{"compound": "Ti2TaSi6", "space_group": "C222", "method": "PET-OMAD-S (machine-learned potential)", "Debye temperature (elastic) [K]": 581.0}
{"compound": "Al2Mo3W3", "space_group": "Pmm2", "method": "r2SCAN meta-GGA", "Debye temperature (elastic) [K]": 455.8}
{"compound": "BiSbSi3S9", "space_group": "P63", "method": "PET-MAD-S 1.6 (machine-learned potential)", "Debye temperature (elastic) [K]": 219.9}
{"compound": "Mg2LaCd3", "space_group": "Amm2", "method": "PET-OMat-S (machine-learned potential)", "Debye temperature (elastic) [K]": 159.6}